DFT results

1. Cu [#225], O hopping between interstitial positions, under 1 bar each of H2O and H2, as if the solution stayed dilute and no compound formed: PBEsol + harmonic transition-state theory on rescaled r2SCAN geometries and vibrations (remark: the same calculation in r2SCAN missed its lab check on diffusivities) log₁₀ of the permeability Φ (atoms m⁻¹ s⁻¹) at 100 °C -24.0, log₁₀ of the permeability Φ (atoms m⁻¹ s⁻¹) at 400 °C -4.1, log₁₀ of the permeability Φ (atoms m⁻¹ s⁻¹) at 800 °C 5.2
2. Rh [#225], O hopping between interstitial positions, under 1 bar of O2, as if the solution stayed dilute and no compound formed: PBEsol + harmonic transition-state theory on rescaled r2SCAN geometries and vibrations (remark: the same calculation in r2SCAN missed its lab check on diffusivities) log₁₀ of the permeability Φ (atoms m⁻¹ s⁻¹) at 100 °C -21.5, log₁₀ of the permeability Φ (atoms m⁻¹ s⁻¹) at 400 °C -4.0, log₁₀ of the permeability Φ (atoms m⁻¹ s⁻¹) at 800 °C 4.3
3. Nb2N [#162], H hopping between interstitial positions, no tunneling, in the fastest direction, within the (001) plane, under 1 bar of H2, as if the solution stayed dilute and no compound formed: PBEsol + harmonic transition-state theory on rescaled r2SCAN geometries and vibrations (remark: not checked against measurements; reaching this path from the most stable site may cost more; beyond the dilute limit, so only a formal value) log₁₀ of the permeability Φ (atoms m⁻¹ s⁻¹) at 100 °C 13.3, log₁₀ of the permeability Φ (atoms m⁻¹ s⁻¹) at 400 °C 15.7
4. AuAl2 [Fm-3m], H migration by the interstitial mechanism, no tunneling, under 1 bar of H2, as if the solution stayed dilute and no compound formed: r2SCAN+rVV10 + harmonic transition-state theory on rescaled r2SCAN geometries and vibrations (remark: not checked against measurements; rough, as the barrier is comparable to kT) log₁₀ of the permeability Φ (atoms m⁻¹ s⁻¹) at 100 °C 4.9, log₁₀ of the permeability Φ (atoms m⁻¹ s⁻¹) at 400 °C 11.2, log₁₀ of the permeability Φ (atoms m⁻¹ s⁻¹) at 800 °C 14.1
5. Pd2Si [P-62m], H migration by the interstitial mechanism, no tunneling, in the fastest direction, within the (001) plane, under 1 bar of H2, as if the solution stayed dilute and no compound formed: RPBE + harmonic transition-state theory on rescaled r2SCAN geometries and vibrations (remark: not checked against measurements) log₁₀ of the permeability Φ (atoms m⁻¹ s⁻¹) at 100 °C 6.2, log₁₀ of the permeability Φ (atoms m⁻¹ s⁻¹) at 400 °C 11.9, log₁₀ of the permeability Φ (atoms m⁻¹ s⁻¹) at 800 °C 14.6
6. AlTi [#123], F hopping between interstitial positions, in the fastest direction, along [001], under 1 bar of F2, as if the solution stayed dilute and no compound formed: r2SCAN + harmonic transition-state theory (remark: not checked against measurements; run without spin, though r2SCAN would give the crystal moments; beyond the dilute limit, so only a formal value) log₁₀ of the permeability Φ (atoms m⁻¹ s⁻¹) at 100 °C 36.7, log₁₀ of the permeability Φ (atoms m⁻¹ s⁻¹) at 400 °C 28.6, log₁₀ of the permeability Φ (atoms m⁻¹ s⁻¹) at 800 °C 24.8
7. TaC [#225], F hopping between interstitial positions, at rest F takes a site of C and pushes that atom out, under 1 bar each of HF and H2, as if the solution stayed dilute and no compound formed: RPBE + harmonic transition-state theory on rescaled r2SCAN geometries and vibrations (remark: not checked against measurements; one saddle of the network is mostly a move of host atoms, with an assumed prefactor) log₁₀ of the permeability Φ (atoms m⁻¹ s⁻¹) at 100 °C -76.3, log₁₀ of the permeability Φ (atoms m⁻¹ s⁻¹) at 400 °C -34.5, log₁₀ of the permeability Φ (atoms m⁻¹ s⁻¹) at 800 °C -15.1
8. Al3Ni2 [#164], O hopping between interstitial positions, in the fastest direction, within the (001) plane, under 1 bar of O2, as if the solution stayed dilute and no compound formed: r2SCAN+rVV10 + harmonic transition-state theory on rescaled r2SCAN geometries and vibrations (remark: not checked against measurements; a lower path may have been missed; reaching this path from the most stable site may cost more; beyond the dilute limit, so only a formal value) log₁₀ of the permeability Φ (atoms m⁻¹ s⁻¹) at 100 °C 41.2, log₁₀ of the permeability Φ (atoms m⁻¹ s⁻¹) at 400 °C 30.5, log₁₀ of the permeability Φ (atoms m⁻¹ s⁻¹) at 800 °C 25.7
9. ZrN [#225], F hopping between interstitial positions, under 1 bar of F2, as if the solution stayed dilute and no compound formed: PBEsol + harmonic transition-state theory on rescaled r2SCAN geometries and vibrations (remark: not checked against measurements) log₁₀ of the permeability Φ (atoms m⁻¹ s⁻¹) at 100 °C -11.8, log₁₀ of the permeability Φ (atoms m⁻¹ s⁻¹) at 400 °C 1.4, log₁₀ of the permeability Φ (atoms m⁻¹ s⁻¹) at 800 °C 7.6
10. Mo3Si [#223], H hopping between interstitial positions, no tunneling, under 1 bar of H2, as if the solution stayed dilute and no compound formed: PBEsol + harmonic transition-state theory on rescaled r2SCAN geometries and vibrations (remark: not checked against measurements) log₁₀ of the permeability Φ (atoms m⁻¹ s⁻¹) at 100 °C 2.6, log₁₀ of the permeability Φ (atoms m⁻¹ s⁻¹) at 400 °C 9.9, log₁₀ of the permeability Φ (atoms m⁻¹ s⁻¹) at 800 °C 13.3
11. AlRu [#221], P hopping between interstitial positions, under 1 bar of P2, as if the solution stayed dilute and no compound formed: PBEsol + harmonic transition-state theory on rescaled r2SCAN geometries and vibrations (remark: not checked against measurements) log₁₀ of the permeability Φ (atoms m⁻¹ s⁻¹) at 100 °C -9.4, log₁₀ of the permeability Φ (atoms m⁻¹ s⁻¹) at 400 °C 2.6, log₁₀ of the permeability Φ (atoms m⁻¹ s⁻¹) at 800 °C 8.2
12. Ir [#225], I hopping between interstitial positions, on the way I takes a site of Ir and pushes that atom out, under 1 bar of I2, as if the solution stayed dilute and no compound formed: r2SCAN+rVV10 + harmonic transition-state theory on rescaled r2SCAN geometries and vibrations (remark: not checked against measurements; the small cell strains the interstitial, raising its energy; the small cell strains the saddle, raising its energy) log₁₀ of the permeability Φ (atoms m⁻¹ s⁻¹) at 100 °C -178.5, log₁₀ of the permeability Φ (atoms m⁻¹ s⁻¹) at 400 °C -91.2, log₁₀ of the permeability Φ (atoms m⁻¹ s⁻¹) at 800 °C -50.6